- Pca2_1 Hf$_{0.5}$Zr$_{0.5}$O$_{2}$:(La,Gd) with 3.12% La and 3.12% Gd on the cation sublattice and 1.56% charge-compensating V_O on the O sublattice, stress-free, one quasi-random Hf15Zr15LaGdO63 cell, uniform polarization reversal with the polar and spacer layers swapping roles: r2SCAN+rVV10 anion switching displacement relative to the cations (mean) 0.529 angstrom, effective charge of an anion over its travel -1.95 e
- beryllium- and titanium-codoped wurtzite GaN, with 4.17% and 4.17% of cation sites occupied, respectively, stress-free, one quasi-random Ga44Be2Ti2N48 cell, uniform polarization reversal through the layered hexagonal structure: r2SCAN+rVV10 anion switching displacement relative to the cations (mean) 1.265 angstrom, effective charge of an anion over its travel -2.97 e
- polar Pca2₁ ZrO$_{2}$ containing La on 6.25% of cation sites together with compensating O-site vacancies on 1.56% of O sites, (001) film at +1% biaxial strain, one quasi-random Zr30La2O63 cell, uniform polarization reversal through the tetragonal structure: r2SCAN+rVV10 (remark: the tetragonal structure is distorted) anion switching displacement relative to the cations (mean) 0.482 angstrom, effective charge of an anion over its travel -1.93 e
- wurtzite AlN with Si on 6.25% of the cation sites and compensating vacancies on 2.08% of the cation sites, (0001) film at +2% biaxial strain, one quasi-random Al44Si3N48 cell, uniform polarization reversal through the layered hexagonal structure: r2SCAN+rVV10 anion switching displacement relative to the cations (mean) 1.112 angstrom, effective charge of an anion over its travel -3.03 e